Calculated properties

Formula, Case, Method, Remark, Initial-state O 1s binding-energy shift (relative to its element's mean in the defect-free film) [eV], Initial-state O 1s binding-energy shift (relative to the same atom without the defect) [eV]
amorphous In-Ga-Zn-O (In:Ga:Zn = 2:2:1), "O atom (bonded to 1 In, 2 Ga and 1 Zn; 3.23 Å from the defect) at interstitial H (charge -1; as H on metal; nearest metals In at 1.9 Å, In at 2.0 Å, In at 2.2 Å, Zn at 2.9 Å and Ga at 3.2 Å)", DFT (r2SCAN), "not checked against measurements; a learned potential made the glass; usually not the lowest form at this charge; without the cell's charged background, about 0.2 eV higher per unit of positive charge; with the core hole its sign may differ", -0.15, -0.06
amorphous In-Ga oxide (In:Ga = 2:1), "O atom (bonded to 3 In; 3.08 Å from the defect) at an O vacancy holding one H (charge +1; as H on metal; the missing O was bonded to 1 In and 2 Ga; nearest metals Ga at 2.1 Å, Ga at 2.5 Å, In at 3.1 Å, Ga at 3.2 Å and Ga at 3.6 Å)", DFT (r2SCAN), "not checked against measurements; a learned potential made the glass; without the cell's charged background, about 0.2 eV higher per unit of positive charge; with the core hole its sign may differ", -0.29, 0.09
amorphous In-Ga-Zn oxide (In:Ga:Zn = 10:1:1), "O atom (bonded to 4 In; 3.99 Å from the defect) at interstitial H (charge -1; as H on metal; nearest metals In at 1.9 Å, In at 2.3 Å, In at 2.9 Å, Ga at 3.1 Å and Ga at 3.4 Å)", DFT (r2SCAN), "not checked against measurements; a learned potential made the glass; usually not the lowest form at this charge; without the cell's charged background, about 0.2 eV higher per unit of positive charge; with the core hole its sign may differ", 0.23, 0.17
amorphous In-Ga-Zn-O (In:Ga:Zn = 4:1:1), "O atom (bonded to 3 In and 1 Ga; 3.18 Å from the defect) at interstitial H (charge -1; as H on metal; nearest metals In at 1.9 Å, In at 2.1 Å, In at 2.9 Å, In at 3.0 Å and Zn at 3.4 Å)", DFT (r2SCAN), "not checked against measurements; a learned potential made the glass; usually not the lowest form at this charge; without the cell's charged background, about 0.2 eV higher per unit of positive charge; with the core hole its sign may differ", -0.11, 0.04